First-principles data

Crystal & Symmetry & System & Functional & Remark & Result & measured \\
\hline
monoclinic LaO$_4$P & - & - & r2SCAN+U ΔSCF & - & Stokes shift of Ce³⁺ 0.62 eV & - \\
HgSe$_3$Zn$_2$ & Cc, monoclinic & - & the study of doping limits (r2SCAN+rVV10, against HSE06's band edges) & - & n-type doping limit below the conduction-band bottom -0.10 eV; p-type doping limit above the valence-band top -0.30 eV; lower doping limit -0.30 eV & - \\
GdHCl2 & P21/m & (101) surface & r2SCAN+rVV10 & perhaps lowered by a distortion & surface energy 0.22 J/m2 & - \\
CoFe$_7$ & Im$\bar{3}$m, cubic & (321)-oriented surface & r2SCAN & - & surface energy 2.70 J/m2 & - \\
Ta4NbSi3 & I4/mcm & - & r2SCAN & - & density 11.85 g/cm³; energy above competing phases 59 meV/atom; cohesive energy 7.16 eV/atom; states at Fermi level 0.44 per eV per atom & - \\
Ga$_{16}$La$_7$O$_{36}$Os & Cm, monoclinic & - & r2SCAN & - & energy of formation -2.47 eV/atom & - \\
Th & Fm-3m & - & r2SCAN & - & density 12.00 g/cm³; energy above competing phases 0 meV/atom; cohesive energy 5.92 eV/atom; states at Fermi level 1.16 per eV per atom & density = 11.72 g/cm³ (given as specific gravity), cohesive energy = 5.93 eV per atom (0 K) \\
Ga$_5$O$_{12}$Sc$_3$ & Ia$\bar{3}$d, cubic & - & HSE06 & - & calculated least direct gap 5.45 eV; density 5.26 g/cm³; energy above competing phases 58 meV/atom & - \\
ZnBeTe2 & P-4m2 & - & HSE06 & - & calculated least direct gap 2.79 eV; calculated band gap with spin-orbit coupling 2.25 eV & - \\
triclinic Ho2CuSi4O12 & #2 & - & r2SCAN & 4f levels left out & calculated band gap 2.09 eV & - \\
Ba$_2$CuO$_4$ & I4/mmm, tetragonal & - & r2SCAN & - & bulk modulus 99 GPa & - \\
Hf$_4$N$_5$Sc & Immm, orthorhombic & - & r2SCAN & - & density 11.95 g/cm³; energy above competing phases 16 meV/atom; cohesive energy 7.32 eV/atom; states at Fermi level 0.28 per eV per atom & - \\
Li$_4$Mo$_3$O$_8$ & C2, monoclinic & - & r2SCAN+U & - & net moment 0.00 μB/atom & - \\
LuPd$_{40}$Sn$_8$Y$_7$ & I4/mmm, tetragonal & spin-restricted & r2SCAN & - & density 9.93 g/cm³; cohesive energy 4.70 eV/atom; states at Fermi level 0.16 per eV per atom & - \\
Ge$_3$Ti$_2$Zr$_3$ & P6$_3$/mcm, hexagonal & (0001)-oriented surface & r2SCAN & - & work function 3.29 eV & - \\
AgBa$_3$Sn$_3$ & Imm2, orthorhombic & - & r2SCAN+rVV10 & - & shear modulus 17 GPa; Young's modulus 43 GPa & - \\
BeHg$_3$Te$_4$ & P$\bar{4}$3m, cubic & - & r2SCAN+rVV10 & - & elongation of the equilibrium shape 1; flatness of the equilibrium shape 1; share of the equilibrium shape on its main form of face 56 %; mean surface energy of the equilibrium shape 0.283 J/m²; formation energy of a 5 nm particle -0.140 eV per atom; sphericity of the equilibrium shape 0.93 & - \\
Ni$_4$P$_2$Y & P4$_2$/mnm, tetragonal & - & r2SCAN & - & shear modulus 85 GPa; Young's modulus 220 GPa & - \\
CdZn3Se4 & I-42m & - & r2SCAN & - & density 5.37 g/cm³; energy above competing phases 8 meV/atom; cohesive energy 2.77 eV/atom & - \\
LaRh$_2$Sb$_2$ & P4/nmm, tetragonal & - & r2SCAN & the magnetic order is undecided & net moment 0.00 μB/atom & - \\
Cl$_2$TeTl$_4$ & I$\bar{4}$2d, tetragonal & - & r2SCAN+rVV10 & - & shear modulus 10 GPa; Young's modulus 26 GPa & - \\
Ag$_4$Hg$_3$Se$_9$Sn$_2$ & P1, triclinic & - & HSE06 & - & calculated least direct gap 1.00 eV; calculated band gap with spin-orbit coupling 0.95 eV & - \\
La$_2$N$_3$W & C2/m, monoclinic & - & r2SCAN & - & energy of formation -1.30 eV/atom & - \\
chalcopyrite AgGaS$_2$ & I$\bar{4}$2d, tetragonal & - & r2SCAN & - & energy of the cheapest swap of two unlike atoms 1.85 eV & - \\
In$_3$Ni$_2$ & P$\bar{3}$m1, trigonal & - & r2SCAN & - & density 8.72 g/cm³; cohesive energy 3.52 eV/atom; states at Fermi level 0.314 per eV per atom & - \\
kappa-phase FeHf$_9$W$_4$ & - & - & r2SCAN & - & bulk modulus 145 GPa & - \\
B$_2$CaO$_6$Si & R$\bar{3}$, rhombohedral & (11$\bar{2}$6)-oriented surface & r2SCAN & - & surface energy 0.92 J/m2 & - \\
CSi$_3$Ti$_5$ & P6$_3$/mcm, hexagonal & (21$\bar{3}$0)-oriented surface & PBEsol & - & surface energy 2.45 J/m2 & - \\
LaTiTaO6 & Pna21 & - & r2SCAN & - & calculated band gap 3.45 eV & - \\
Cu2CdSiTeSe3 & Cm & - & HSE06 & - & calculated least direct gap 1.42 eV; calculated band gap with spin-orbit coupling 1.29 eV & - \\
orthorhombic ErCoC2 & #38 & - & r2SCAN & - & energy of formation -0.42 eV/atom & - \\
Mg$_4$O$_9$V$_2$ & P$\bar{3}$c1, trigonal & - & r2SCAN & - & energy of formation -2.79 eV/atom & - \\